DFT results

* clean (111) surface of iridium, band of the C-C stretch of CH bonded to two C and Pt (the 2nd highest in wavenumber of 3 such; one mode per cell) at the reacting site after the step Pt(MeCp)Me3 → C9H15Pt* + H* (Pt(MeCp)Me3 dissociates at a C-H bond of the ring's methyl), 1.0 nm² per periodic cell: PBEsol (remark: such values missed their lab check in r2SCAN+rVV10; the product may have lower forms) harmonic wavenumber 1352 cm-1
* α-quartz GeO2 (space group P3121), B on Ge's site, charge -1, C2 symmetry, local vibrational mode: the 2nd highest of 4, in a phonon gap: RPBE at r2SCAN's lattice (remark: its lab check passed, but had no case like this) harmonic wavenumber 752 cm-1
* α-cristobalite SiO2(101) surface with 4.9 single silanol groups per nm², band of the Hf-N stretch of NH bonded to C and Hf (one mode per cell) at the reacting site after the step O-HfCl3* + MeNH2 → O-HfCl2(NHMe)* + HCl (earlier: HfCl4 binds at O-H and loses Cl as HCl), 1.6 nm² per periodic cell: r2SCAN+rVV10 (remark: such values missed their lab check in r2SCAN+rVV10; the product may have lower forms; less sure, as it couples to atoms that were held) harmonic wavenumber 478 cm-1, harmonic wavenumber with D in place of H 446 cm-1
* β-Si3N4(0001) with NH2 and NH coverages of 6.0 and 6.0 nm⁻², band of the antisymmetric Mo-C stretch of C bonded to Mo and O (3 modes per cell) at the reacting site after the step Mo(CO)6 → Mo(CO)5* + CO, 1.5 nm² per periodic cell: rev-vdW-DF2 (remark: such values missed their lab check in r2SCAN+rVV10; the product may have lower forms; less sure, as it couples to atoms that were held) harmonic wavenumber (intensity-weighted mean) 390 cm-1